DFT results

- the gas-phase reaction WF6 → WF5 + F: PBE0-D3(BJ) W-F internuclear distance to the outgoing ligand in the undissociated reactant 1.831 Å, cumulative Wiberg-Mayer bond order of the leaving ligand to the remaining fragment 0.82, relaxed force constant of the dissociating bond 517 N/m, Bader charge of the leaving ligand in the reactant -0.59 e, vertical electronic dissociation energy (unrelaxed fragments) 584 kJ/mol